Computed values

According to DFT-r2SCAN, TlIO4 in I41/a has a per-axis rms displacement of Tl atoms from equilibrium at 298 K of 0.167 angstrom, a per-axis rms displacement of I atoms from equilibrium at 298 K of 0.140 angstrom and a per-axis rms displacement of O atoms from equilibrium at 298 K of 0.176 angstrom.

At the r²SCAN+rVV10 level, Au2SeS in Cm shows a per-axis rms displacement of Au atoms from equilibrium at 298 K of 0.123 angstrom, a per-axis rms displacement of Se atoms from equilibrium at 298 K of 0.117 angstrom and a per-axis rms displacement of S atoms from equilibrium at 298 K of 0.118 angstrom.

According to DFT-r2SCAN, CaZn2 in P63/mmc has a per-axis rms displacement of Ca atoms from equilibrium at 298 K of 0.100 angstrom and a per-axis rms displacement of Zn atoms from equilibrium at 298 K of 0.108 angstrom.

According to DFT-r2SCAN, ScGe3 in Cmcm has a per-axis rms displacement of Sc atoms from equilibrium at 298 K of 0.076 angstrom and a per-axis rms displacement of Ge atoms from equilibrium at 298 K of 0.085 angstrom.

At the DFT-r2SCAN level, La2HfO5 in Pnma shows a per-axis rms displacement of La atoms from equilibrium at 298 K of 0.092 angstrom, a per-axis rms displacement of Hf atoms from equilibrium at 298 K of 0.063 angstrom and a per-axis rms displacement of O atoms from equilibrium at 298 K of 0.098 angstrom.

At the r²SCAN+U level, LiNiPO4 in Cmcm shows a per-axis rms displacement of Li atoms from equilibrium at 298 K of 0.121 angstrom, a per-axis rms displacement of Ni atoms from equilibrium at 298 K of 0.068 angstrom, a per-axis rms displacement of P atoms from equilibrium at 298 K of 0.059 angstrom and a per-axis rms displacement of O atoms from equilibrium at 298 K of 0.077 angstrom.

According to DFT-r2SCAN, InAl11O17 in P63/mmc has a per-axis rms displacement of In atoms from equilibrium at 298 K of 0.181 angstrom, a per-axis rms displacement of Al atoms from equilibrium at 298 K of 0.059 angstrom and a per-axis rms displacement of O atoms from equilibrium at 298 K of 0.069 angstrom.

According to DFT-r2SCAN, Ba2Mg3Si4 in C2/m has a per-axis rms displacement of Ba atoms from equilibrium at 298 K of 0.090 angstrom, a per-axis rms displacement of Mg atoms from equilibrium at 298 K of 0.098 angstrom and a per-axis rms displacement of Si atoms from equilibrium at 298 K of 0.090 angstrom.